Computed values

Y at an Ti site in a-Ti₄₂Si₈N₅₀, arithmetic mean over sites | RPBE on r²SCAN geometries (remark: not checked against measurements; a learned potential made the glass; some hops differ from the host atom's; sites were chosen for an easy hop of the host's atom) | binding energy of the solute–V_Ti pair at neighbouring sites (positive = bound) 0.24 eV
MgCl₂(101̄4) facet, reaction Mg* + 2 Cl* + SMe2(g) → Mg vacancy + MgCl2(SMe2)(g) at a top Mg atom (originally bonded to 5 Cl), 1.56 nm² surface cell | rev-vdW-DF2//r²SCAN+rVV10 (remark: not checked against measurements) | overall energy of reaction per atom etched 2.14 eV